Relaxed structures from a DFT study of interstitial H near the interface of SiO2 on Si(001) (model 2)

They can include metastable forms and reference structures, such as a clean host or a free molecule. Learned potentials proposed many of the starting structures, and made any amorphous part.

A periodic cell (H7O84Si167, charge -1), relaxed in r2SCAN:
258
Lattice="12.1738 0 0 0 12.1738 0 0.0833 -0.0539 29.9199" pbc="T T T"
H 12.143 8.185 0.051
Si 9.086 6.95 0.198
Si 7.028 10.746 0.536
Si 4.126 5.258 0.674
O 7.872 7.934 0.661
Si 0.955 0.402 0.8
O 8.629 5.573 0.917
H 3.542 1.238 1.132
Si 10.073 3.008 1.083
O 3.899 6.813 1.058
Si 11.184 7.757 1.086
O 2.067 11.423 1.141
Si 4.928 1.766 1.228
Si 0.036 4.096 1.219
Si 10.925 11.64 1.244
Si 7.337 8.844 1.94
O 3.015 9.111 1.884
Si 6.165 0.057 2.214
Si 8.756 4.596 2.228
Si 1.155 2.334 2.286
Si 4.758 3.768 2.373
Si 3.568 7.661 2.417
Si 9.946 1.149 2.474
Si 12.078 6.072 2.46
Si 11.017 9.658 2.462
Si 2.536 10.572 2.458
Si 6.763 4.283 3.534
Si 5.614 8.011 3.511
Si 7.956 0.664 3.631
Si 9.055 9.195 3.62
Si 4.373 11.506 3.62
Si 2.976 3.013 3.679
Si 1.821 6.688 3.701
Si 10.296 5.464 3.819
Si 0.659 10.23 3.829
Si 11.671 1.814 3.869
Si 6.161 6.137 4.899
Si 3.703 1.177 4.979
Si 7.339 2.484 4.984
Si 2.42 4.852 5.048
Si 9.667 7.357 5.046
Si 4.968 9.727 5.022
Si 8.52 11.001 5.021
Si 0.075 12.114 5.134
Si 11 3.661 5.155
Si 1.251 8.441 5.173
Si 5.521 1.839 6.348
Si 4.322 5.492 6.307
Si 1.922 0.577 6.424
Si 9.139 3.042 6.426
Si 7.887 6.715 6.41
Si 11.53 7.897 6.438
Si 3.134 9.109 6.41
Si 6.733 10.374 6.413
Si 10.362 11.55 6.412
Si 0.646 4.287 6.482
Si 4.927 3.672 7.709
Si 3.716 7.285 7.749
Si 6.128 0.029 7.75
Si 9.764 1.206 7.771
Si 1.283 2.422 7.77
Si 8.535 4.884 7.769
Si 12.176 6.1 7.825
Si 7.311 8.545 7.775
Si 10.967 9.737 7.79
Si 2.522 10.939 7.786
Si 7.947 0.601 9.134
Si 11.612 1.814 9.114
Si 3.117 3.051 9.102
Si 6.724 4.264 9.133
Si 1.874 6.724 9.124
Si 5.5 7.928 9.142
Si 9.135 9.136 9.138
Si 0.657 10.346 9.116
Si 4.332 11.59 9.144
Si 10.35 5.479 9.164
Si 2.505 4.878 10.449
Si 0.055 -0.006 10.486
Si 3.715 1.24 10.508
Si 7.327 2.415 10.49
Si 10.971 3.624 10.482
Si 6.143 6.112 10.49
Si 9.751 7.332 10.502
Si 1.267 8.546 10.508
Si 4.914 9.767 10.509
Si 8.555 10.961 10.513
Si 0.664 4.264 11.763
Si 4.324 5.492 11.834
Si 11.579 7.965 11.843
Si 1.888 0.59 11.857
Si 5.527 1.832 11.905
Si 9.137 3.015 11.855
Si 7.944 6.739 11.882
Si 3.088 9.185 11.88
Si 6.736 10.355 11.885
Si 10.41 11.556 11.853
Si 1.278 2.454 13.131
Si 12.167 6.075 13.081
Si 9.75 1.176 13.217
Si 4.978 3.708 13.243
Si 8.539 4.871 13.175
Si 3.75 7.337 13.169
Si 7.415 8.59 13.279
Si 11.02 9.778 13.284
Si 2.463 10.971 13.323
Si 6.068 12.141 13.273
Si 1.818 6.77 14.349
Si 11.626 1.851 14.476
Si 3.112 3.041 14.489
Si 10.357 5.502 14.466
Si 7.908 0.531 14.599
Si 5.576 7.936 14.577
Si 6.792 4.349 14.673
Si 9.264 9.131 14.692
Si 0.639 10.387 14.735
Si 4.281 11.513 14.741
Si 2.392 4.938 15.636
Si 10.933 3.642 15.808
Si 7.393 2.428 15.893
Si 9.622 7.152 15.892
Si 1.264 8.422 15.945
Si 12.171 0.167 16.008
Si 3.668 1.285 15.961
Si 6.077 6.171 16.056
Si 4.884 9.592 16.106
Si 8.542 10.959 16.104
Si 0.547 4.528 16.994
Si 3.948 5.971 17.006
Si 11.618 7.395 17.024
Si 10.12 0.243 17.237
Si 5.552 1.941 17.228
Si 9.345 2.578 17.206
Si 1.79 0.961 17.345
Si 3.229 8.261 17.28
O 6.975 6.595 17.395
Si 6.795 9.93 17.476
O 12.213 5.968 17.622
O 5.249 3.277 18.111
O 6.005 0.769 18.264
H 2.156 12.016 18.251
O 11.319 8.262 18.378
Si 1.438 3.047 18.541
Si 7.258 7.776 18.491
O 9.124 3.315 18.685
Si 4.23 4.4 18.693
O 2.997 8.553 18.891
Si 6.04 11.514 19.022
O 2.861 3.625 19.138
O 8.763 7.721 19.156
O 9.737 10.124 19.248
Si 10.127 8.573 19.403
Si 10.439 11.577 19.39
O 4.54 11.266 19.613
O 6.209 7.449 19.714
O 0.417 2.925 19.803
O 12.016 11.549 19.845
O 4.969 5.029 19.988
Si 8.864 3.171 20.277
O 7.063 11.618 20.285
O 7.848 1.942 20.549
Si 2.876 8.31 20.486
O 9.644 0.084 20.636
Si 5.355 6.447 20.665
O 2.301 12.133 20.756
O 1.346 7.931 20.861
O 10.801 8.426 20.865
Si 3.637 11.215 20.948
Si 8.108 0.42 21.034
O 10.269 2.877 21.026
O 8.185 4.474 20.977
O 3.953 7.203 21.013
Si 0.723 12.021 21.13
Si 11.859 2.697 21.213
O 3.21 9.692 21.248
Si 12.093 7.819 21.619
O 0.129 1.228 21.719
O 11.75 6.245 21.741
H 7.58 9.362 21.739
O 6.255 5.996 21.953
O 4.53 11.72 22.194
Si 7.285 4.785 22.301
H 7.912 8.956 22.265
O 0.642 10.913 22.281
O 0.128 3.744 22.353
H 7.943 0.281 22.484
O 6.531 3.412 22.76
Si 12.011 5.212 22.937
O 12.149 8.56 23.078
Si 12.179 10.122 23.513
O 8.21 5.211 23.574
Si 4.563 -0.018 23.742
O 1.137 5.745 23.717
O 4.927 1.551 23.766
O 10.691 10.719 23.776
O 10.793 5.277 23.984
Si 6.077 2.621 24.097
O 3.103 11.856 24.378
Si 9.402 4.777 24.588
O 5.679 11.37 24.597
O 9.52 3.162 24.711
O 7.304 1.831 24.825
O 0.951 10.354 24.822
O 8.185 10.629 24.766
O 3.225 5.208 25.032
O 5.605 6.332 24.971
O 6.306 8.861 24.953
Si 9.709 11.08 25.009
O 5.461 3.715 25.108
O 9.648 0.523 25.213
Si 1.639 5.388 25.192
Si 6.703 10.38 25.333
Si 8.813 1.9 25.426
Si 2.352 10.905 25.441
Si 4.733 5.081 25.513
O 0.967 3.965 25.631
Si 6.042 7.587 25.89
O 3.311 9.669 25.861
O 9.195 5.451 26.053
O 1.263 6.618 26.184
O 10.29 10.169 26.213
O 2.909 2.405 26.552
O 7.381 7.243 26.726
O 0.443 1.544 26.821
Si 1.383 2.889 26.775
O 2.097 11.701 26.823
O 4.856 7.895 26.946
O 8.763 2.217 27.01
O 6.648 10.54 26.965
H 3.634 2.638 27.143
O 4.722 5.15 27.13
Si 8.283 6.017 27.265
Si 3.723 8.985 27.279
O 12.003 8.492 27.489
Si 1.08 7.423 27.579
Si 11.108 9.862 27.561
Si 0.893 0.204 27.651
O 7.308 4.806 27.751
O 11.979 11.201 27.849
O 2.413 8.29 27.923
O 5.435 2.911 28.081
O 1.183 3.669 28.161
Si 5.776 4.503 28.155
O 5.495 0.292 28.269
O 4.399 10.057 28.304
Si 5.82 10.863 28.35
O 9.287 0.147 28.489
Si 8.879 1.715 28.526
O 9.163 6.583 28.509
O 0.914 6.263 28.717
O 9.986 9.774 28.753
Si 5.865 1.67 29.046
O 1.303 0.704 29.141
O 7.461 1.812 29.291
Si 1.324 4.783 29.302
O 9.88 2.647 29.389
O 5.509 5.124 29.613
Si 9.391 11.089 29.58
O 2.895 4.744 29.759

A periodic cell (H7O84Si167, net moment 1 μB), relaxed in r2SCAN:
258
Lattice="12.1738 0 0 0 12.1738 0 0.0833 -0.0539 29.9199" pbc="T T T"
H 12.123 8.181 0.055
Si 9.067 6.95 0.207
Si 7.026 10.748 0.542
Si 4.106 5.248 0.667
O 7.851 7.935 0.66
Si 0.932 0.409 0.818
O 8.602 5.576 0.928
H 3.524 1.232 1.121
Si 10.059 3.009 1.093
O 3.863 6.8 1.055
Si 11.163 7.756 1.089
O 2.043 11.423 1.14
Si 4.909 1.76 1.221
Si 0.022 4.096 1.218
Si 10.907 11.644 1.26
Si 7.315 8.841 1.94
O 2.985 9.101 1.883
Si 6.145 0.054 2.214
Si 8.732 4.592 2.232
Si 1.132 2.335 2.298
Si 4.735 3.76 2.37
Si 3.539 7.651 2.412
Si 9.919 1.15 2.483
Si 12.053 6.068 2.461
Si 10.992 9.655 2.464
Si 2.512 10.565 2.452
Si 6.737 4.273 3.534
Si 5.586 8 3.505
Si 7.927 0.661 3.637
Si 9.03 9.188 3.62
Si 4.351 11.497 3.615
Si 2.955 3.005 3.68
Si 1.795 6.676 3.702
Si 10.272 5.459 3.82
Si 0.635 10.223 3.826
Si 11.645 1.813 3.876
Si 6.128 6.126 4.896
Si 3.676 1.164 4.976
Si 7.306 2.478 4.99
Si 9.637 7.35 5.044
Si 4.938 9.713 5.015
Si 8.49 10.993 5.017
Si 2.39 4.839 5.05
Si 0.048 12.106 5.129
Si 10.97 3.656 5.158
Si 1.221 8.43 5.166
Si 4.289 5.479 6.308
Si 1.893 0.563 6.418
Si 5.485 1.829 6.351
Si 9.109 3.035 6.426
Si 7.855 6.703 6.404
Si 11.5 7.888 6.431
Si 3.102 9.093 6.403
Si 6.703 10.359 6.405
Si 10.334 11.539 6.403
Si 0.616 4.271 6.485
Si 6.095 0.011 7.739
Si 4.88 3.659 7.716
Si 3.679 7.271 7.746
Si 9.737 1.194 7.761
Si 1.249 2.399 7.77
Si 8.499 4.874 7.766
Si 12.142 6.09 7.816
Si 7.278 8.53 7.768
Si 10.936 9.727 7.78
Si 2.483 10.919 7.774
Si 7.921 0.583 9.111
Si 11.583 1.779 9.117
Si 3.066 3.037 9.116
Si 6.685 4.25 9.126
Si 1.832 6.714 9.121
Si 5.463 7.916 9.133
Si 9.108 9.118 9.125
Si 0.621 10.332 9.113
Si 4.292 11.57 9.122
Si 10.319 5.463 9.153
Si 3.667 1.203 10.492
Si 7.289 2.39 10.465
Si 10.946 3.602 10.463
Si 2.441 4.874 10.457
Si 6.097 6.099 10.479
Si 9.725 7.316 10.492
Si 1.225 8.535 10.506
Si 4.869 9.756 10.493
Si 8.526 10.944 10.49
Si 12.193 12.134 10.507
Si 9.119 2.965 11.81
Si 0.603 4.25 11.791
Si 4.27 5.482 11.82
Si 6.696 10.367 11.844
Si 1.855 0.565 11.872
Si 5.485 1.79 11.865
Si 7.91 6.729 11.855
Si 11.545 7.938 11.854
Si 3.042 9.186 11.867
Si 10.363 11.501 11.869
Si 1.251 2.44 13.141
Si 8.5 4.824 13.096
Si 12.124 6.071 13.133
Si 3.682 7.335 13.146
Si 9.715 1.139 13.2
Si 4.905 3.655 13.175
Si 7.35 8.599 13.222
Si 10.979 9.719 13.324
Si 2.424 10.945 13.347
Si 6.034 12.126 13.263
Si 11.598 1.791 14.447
Si 1.796 6.741 14.391
Si 3.088 3.032 14.501
Si 6.739 4.264 14.532
Si 10.273 5.427 14.466
Si 5.515 7.957 14.511
Si 7.876 0.526 14.586
Si 9.136 9.164 14.707
Si 4.261 11.501 14.743
Si 0.597 10.342 14.771
Si 2.549 4.976 15.687
Si 10.969 3.595 15.773
Si 6.351 6.201 15.817
Si 7.399 2.44 15.855
Si 9.4 7.11 15.875
Si 12.15 0.143 16.016
Si 3.672 1.277 15.967
Si 1.148 8.348 15.995
Si 4.846 9.571 16.104
Si 8.493 10.998 16.14
O 7.868 6.643 16.44
Si 0.618 4.463 16.936
Si 4.222 6.029 17.033
Si 10.102 0.281 17.248
Si 5.572 1.973 17.211
Si 9.35 2.602 17.186
Si 11.476 7.265 17.15
Si 1.799 0.896 17.345
Si 3.211 8.22 17.3
Si 6.746 9.97 17.508
O 12.131 5.83 17.587
O 5.313 3.324 18.084
H 2.165 11.934 18.229
O 6.036 0.845 18.279
Si 1.458 2.984 18.505
O 9.128 3.364 18.649
O 11.303 7.989 18.588
Si 4.263 4.393 18.699
O 3.014 8.519 18.91
O 2.885 3.597 19.037
Si 6.031 11.586 19.02
O 9.957 10.152 19.125
Si 7.256 8.418 19.357
Si 10.506 11.651 19.399
O 8.807 7.882 19.533
O 6.262 7.13 19.558
Si 10.243 8.645 19.587
O 4.538 11.361 19.623
O 0.46 2.913 19.781
O 12.074 11.685 19.863
O 4.871 4.928 20.1
Si 8.895 3.184 20.247
O 7.078 11.644 20.265
O 7.896 1.941 20.497
Si 2.945 8.327 20.519
O 9.655 0.026 20.669
Si 5.367 6.347 20.685
O 2.339 0.024 20.809
Si 8.124 0.431 21.031
O 10.305 2.861 20.965
O 8.23 4.473 20.977
O 4.06 7.25 21.023
O 1.442 7.919 20.956
O 10.986 8.705 21.012
Si 3.667 11.269 20.978
Si 11.893 2.743 21.198
O 3.257 9.734 21.232
Si 0.762 12.1 21.185
Si 12.202 7.92 21.743
O 0.178 1.308 21.782
O 11.704 6.386 21.808
O 6.294 5.966 21.964
O 4.568 11.731 22.23
O 0.124 3.859 22.275
Si 7.335 4.761 22.313
O 0.661 10.97 22.31
H 7.934 0.322 22.479
O 6.587 3.383 22.749
H 8.919 8.3 22.703
Si 12.007 5.288 22.943
H 8.252 8.162 23.001
O 0.127 8.624 23.208
O 8.242 5.196 23.587
Si 12.224 10.204 23.577
O 1.151 5.786 23.713
Si 4.594 0.007 23.776
O 4.954 1.574 23.779
O 10.71 10.743 23.792
O 10.813 5.291 24.013
Si 6.115 2.631 24.106
O 3.134 11.905 24.418
Si 9.427 4.776 24.615
O 5.702 11.394 24.633
O 9.557 3.163 24.731
O 7.334 1.838 24.838
O 8.201 10.649 24.775
O 0.956 10.496 24.894
O 3.241 5.211 25.006
O 5.607 6.356 24.961
O 6.324 8.878 24.956
Si 9.725 11.091 25.029
O 5.506 3.748 25.09
O 9.674 0.532 25.241
Si 1.656 5.4 25.183
Si 8.839 1.907 25.447
Si 6.725 10.392 25.354
Si 4.746 5.096 25.501
Si 2.386 10.975 25.5
O 0.975 3.976 25.602
Si 6.049 7.602 25.889
O 3.311 9.704 25.886
O 9.203 5.45 26.074
O 1.289 6.617 26.194
O 10.301 10.168 26.224
O 2.92 2.464 26.542
O 7.384 7.246 26.727
O 0.457 1.554 26.812
Si 1.383 2.909 26.76
O 4.859 7.909 26.94
O 2.159 11.756 26.894
O 8.77 2.231 27.026
O 6.67 10.535 26.986
O 4.727 5.159 27.118
H 3.626 2.634 27.175
Si 8.28 6.02 27.275
Si 3.73 8.997 27.291
O 12.02 8.499 27.492
Si 1.094 7.427 27.586
Si 11.128 9.87 27.569
Si 0.902 0.23 27.671
O 7.304 4.811 27.761
O 12.005 11.208 27.844
O 2.426 8.293 27.934
O 5.431 2.915 28.079
O 1.148 3.688 28.141
Si 5.769 4.508 28.152
O 5.504 0.293 28.266
O 4.414 10.056 28.323
Si 5.831 10.866 28.362
O 9.281 0.149 28.495
Si 8.875 1.718 28.538
O 9.156 6.586 28.52
O 0.917 6.274 28.728
O 10.007 9.783 28.762
Si 5.862 1.674 29.044
O 1.266 0.745 29.167
O 7.456 1.819 29.301
Si 1.31 4.784 29.296
O 9.878 2.645 29.403
O 5.491 5.125 29.611
Si 9.392 11.09 29.584
O 2.881 4.72 29.752

A periodic cell (H7O84Si167, charge +1), relaxed in r2SCAN:
258
Lattice="12.1738 0 0 0 12.1738 0 0.0833 -0.0539 29.9199" pbc="T T T"
H 12.145 8.181 0.07
Si 9.081 6.952 0.214
Si 7.025 10.746 0.542
Si 4.122 5.253 0.683
O 7.868 7.937 0.675
Si 0.95 0.398 0.809
O 8.618 5.58 0.94
H 3.537 1.232 1.144
Si 10.068 3.006 1.086
O 3.889 6.805 1.078
Si 11.179 7.755 1.098
Si 4.923 1.761 1.232
Si 0.032 4.095 1.225
O 2.059 11.419 1.159
Si 10.919 11.639 1.254
Si 7.328 8.846 1.947
O 3.001 9.102 1.908
Si 6.158 0.053 2.222
Si 8.747 4.589 2.236
Si 1.146 2.33 2.294
Si 4.749 3.76 2.383
Si 3.557 7.652 2.432
Si 9.935 1.148 2.482
Si 12.067 6.066 2.472
Si 11.008 9.656 2.472
Si 2.526 10.566 2.471
Si 6.752 4.275 3.543
Si 5.605 8.005 3.522
Si 7.945 0.662 3.64
Si 9.046 9.192 3.629
Si 4.367 11.502 3.629
Si 2.965 3.005 3.686
Si 1.808 6.676 3.716
Si 10.286 5.457 3.829
Si 0.647 10.224 3.841
Si 11.662 1.809 3.875
Si 6.148 6.129 4.906
Si 3.689 1.169 4.988
Si 7.324 2.479 4.996
Si 4.955 9.72 5.03
Si 8.507 10.998 5.027
Si 2.407 4.838 5.06
Si 9.655 7.352 5.051
Si 0.061 12.109 5.141
Si 10.989 3.652 5.162
Si 1.238 8.433 5.181
Si 4.309 5.484 6.314
Si 1.906 0.569 6.432
Si 5.503 1.833 6.359
Si 9.128 3.034 6.432
Si 7.874 6.708 6.415
Si 11.516 7.89 6.443
Si 3.12 9.101 6.418
Si 6.72 10.369 6.419
Si 10.348 11.545 6.416
Si 0.631 4.273 6.494
Si 4.905 3.666 7.722
Si 6.112 0.021 7.757
Si 9.748 1.197 7.777
Si 1.263 2.406 7.787
Si 8.522 4.876 7.771
Si 12.162 6.092 7.827
Si 3.702 7.276 7.753
Si 7.297 8.538 7.779
Si 10.953 9.732 7.792
Si 2.505 10.931 7.792
Si 7.933 0.594 9.138
Si 11.59 1.795 9.132
Si 3.091 3.044 9.12
Si 6.712 4.252 9.133
Si 1.857 6.715 9.128
Si 5.485 7.923 9.145
Si 9.122 9.132 9.14
Si 0.637 10.341 9.122
Si 4.312 11.585 9.148
Si 10.338 5.467 9.164
Si 3.696 1.23 10.515
Si 7.308 2.405 10.494
Si 10.952 3.614 10.491
Si 2.479 4.879 10.465
Si 6.124 6.1 10.481
Si 9.738 7.324 10.495
Si 1.255 8.54 10.505
Si 4.892 9.76 10.508
Si 8.536 10.952 10.517
Si 0.042 12.147 10.513
Si 0.636 4.242 11.789
Si 4.312 5.476 11.831
Si 11.561 7.952 11.842
Si 1.875 0.588 11.875
Si 5.509 1.82 11.907
Si 9.124 2.988 11.858
Si 7.931 6.732 11.865
Si 3.063 9.186 11.881
Si 6.709 10.366 11.88
Si 10.377 11.547 11.877
Si 12.182 6.09 13.099
Si 3.739 7.331 13.142
Si 9.739 1.169 13.248
Si 1.27 2.447 13.166
Si 4.95 3.689 13.241
Si 8.483 4.851 13.15
Si 7.359 8.573 13.246
Si 11.041 9.754 13.299
Si 2.457 10.97 13.332
Si 6.051 12.139 13.286
Si 1.845 6.741 14.367
Si 11.622 1.833 14.505
Si 3.108 3.032 14.523
Si 10.328 5.375 14.454
Si 7.888 0.539 14.613
Si 5.534 7.941 14.566
Si 6.763 4.317 14.662
Si 9.152 9.243 14.675
Si 0.633 10.405 14.759
Si 4.268 11.519 14.757
Si 10.016 7.314 15.631
Si 2.459 4.947 15.69
Si 7.398 2.43 15.914
Si 10.976 3.613 15.884
Si 1.35 8.441 15.905
Si 3.668 1.277 15.996
Si 6.128 6.186 16.011
Si 12.165 0.166 16.058
Si 4.893 9.604 16.108
Si 8.511 11.013 16.17
Si 0.61 4.518 17.042
Si 4.036 5.978 17.076
O 7.302 6.708 17.11
Si 11.8 7.422 17.121
Si 9.34 2.574 17.25
Si 10.122 0.251 17.299
Si 5.566 1.925 17.252
Si 3.278 8.261 17.318
Si 1.8 0.932 17.388
Si 6.787 9.932 17.509
O 0.093 5.966 17.686
O 5.276 3.263 18.134
O 6.039 0.746 18.265
H 2.163 11.973 18.274
Si 7.363 7.752 18.396
O 11.407 8.341 18.379
Si 1.454 3.01 18.593
O 9.117 3.325 18.709
Si 4.257 4.362 18.751
O 2.985 8.589 18.897
O 8.883 7.701 19.021
Si 6.043 11.514 19.067
O 2.882 3.592 19.158
O 9.756 10.123 19.279
Si 10.193 8.589 19.416
O 6.298 7.25 19.523
Si 10.442 11.584 19.455
O 4.54 11.279 19.633
O 0.43 2.911 19.841
O 12.024 11.565 19.866
O 4.972 4.967 20.062
Si 8.874 3.161 20.311
O 7.077 11.607 20.311
Si 2.917 8.321 20.502
O 7.855 1.93 20.56
Si 5.427 6.414 20.63
O 9.642 0.063 20.701
O 2.308 -0.036 20.772
O 4.068 7.252 20.936
O 1.404 7.89 20.886
O 10.86 8.395 20.859
O 10.283 2.844 21.031
O 8.216 4.471 21
Si 3.647 11.229 20.984
Si 8.103 0.418 21.084
Si 0.736 12.014 21.166
Si 11.868 2.682 21.259
O 3.228 9.7 21.267
Si 12.144 7.791 21.65
H 7.585 9.332 21.715
O 0.139 1.215 21.759
O 11.783 6.224 21.753
O 6.336 6.042 21.924
H 7.68 8.73 22.14
O 4.548 11.734 22.213
Si 7.318 4.8 22.328
O 0.654 10.882 22.283
O 0.127 3.732 22.389
H 7.913 0.288 22.528
O 6.529 3.447 22.771
Si 12.03 5.207 22.971
O 12.177 8.546 23.093
Si 12.193 10.111 23.536
O 8.238 5.222 23.597
O 1.163 5.742 23.73
Si 4.579 -0.004 23.769
O 4.944 1.565 23.772
O 10.704 10.704 23.783
O 10.81 5.294 24.008
Si 6.092 2.636 24.112
O 3.115 11.864 24.391
Si 9.425 4.78 24.619
O 5.697 11.379 24.611
O 9.548 3.165 24.722
O 7.331 1.842 24.808
O 0.969 10.356 24.833
O 8.198 10.632 24.771
O 3.241 5.202 25.047
O 5.616 6.334 24.975
O 6.319 8.864 24.96
Si 9.722 11.078 25.019
O 5.484 3.719 25.133
O 9.667 0.524 25.207
Si 1.656 5.384 25.212
Si 6.717 10.381 25.346
Si 8.834 1.9 25.429
Si 4.748 5.086 25.532
Si 2.367 10.911 25.459
O 0.976 3.962 25.637
Si 6.054 7.589 25.898
O 3.326 9.674 25.871
O 9.211 5.447 26.082
O 1.273 6.615 26.197
O 10.303 10.17 26.223
O 2.913 2.404 26.569
O 7.392 7.24 26.733
O 0.445 1.541 26.832
Si 1.385 2.886 26.786
O 2.104 11.702 26.839
O 8.766 2.209 27.013
O 4.868 7.896 26.953
O 6.66 10.541 26.977
O 4.737 5.163 27.148
H 3.635 2.639 27.162
Si 8.29 6.018 27.284
Si 3.733 8.983 27.288
O 12.011 8.491 27.502
Si 1.088 7.423 27.591
Si 11.116 9.86 27.575
Si 0.895 0.203 27.664
O 7.318 4.807 27.776
O 2.423 8.289 27.931
O 11.985 11.198 27.868
O 5.437 2.917 28.095
O 1.176 3.669 28.169
Si 5.784 4.507 28.174
O 5.497 0.292 28.276
O 4.407 10.054 28.316
Si 5.822 10.865 28.355
O 9.287 0.142 28.497
Si 8.878 1.71 28.531
O 9.167 6.587 28.529
O 0.921 6.266 28.733
O 9.99 9.77 28.764
Si 5.867 1.67 29.05
O 1.302 0.705 29.156
O 7.463 1.809 29.3
Si 1.325 4.783 29.307
O 9.881 2.64 29.397
O 5.511 5.121 29.635
Si 9.391 11.084 29.585
O 2.893 4.734 29.773
